{"compound": "Mg8Se2S13", "space_group": "R3, no. 146", "method": "HSE06", "computed direct gap Eg^dir [eV]": 3.35, "density [g/cc]": 2.81, "energy relative to competing phases [meV/atom]": 87}